Computed values

V2AlC (R3m) by r²SCAN => field gradient Vzz (Al) -3.35 ×10²¹ V/m², field gradient's asymmetry (Al) 0.00, quadrupole coupling size (Al) 11.9 MHz, highest NQR line (Al) 3.56 MHz, field gradient Vzz (C) 0.27 ×10²¹ V/m², field gradient's asymmetry (C) 0.00